Simulation summary

According to r²SCAN, an In atom (with a share of the trapped electrons; neighbours O at 2.08, 2.23, 2.41 and 2.51 Å; nearest metal Ga at 2.69 Å; 1.58 Å from the defect) at an O vacancy holding one H (charge -1; as H on metal; the missing O was bonded to 1 In and 2 Ga; nearest metals Ga at 1.5 Å, In at 1.6 Å, Ga at 2.3 Å, Ga at 3.3 Å and In at 3.4 Å) in amorphous In-Ga-O with In:Ga = 1:2 (remark: a learned potential made the glass; metals trap two of the electrons, and in HSE06 such forms are almost never as stable as charge +1) has a gain of s electrons in the atom's sphere (relative to the same atom without the defect) of 0.12.